Calculated properties

- K5Ba3Bi4Hf4O24 in P-42m: r²SCAN bulk modulus 147 GPa
- Nb2LaCsO7 in Pmc21: r²SCAN bulk modulus 74 GPa
- Ag9Mg5 in P4/mmm: r²SCAN bulk modulus 79 GPa
- Zn15Li17N16 in Cmm2: r²SCAN bulk modulus 122 GPa
- CuNa2Cs3As2 in P63/mmc: r2SCAN+rVV10 bulk modulus 19 GPa
- Hf11NiO24 in P-1: r²SCAN bulk modulus 219 GPa
- BaLaPd6 in P4/mmm: r²SCAN bulk modulus 95 GPa
- SnIn2O5 in Pnma: r²SCAN bulk modulus 178 GPa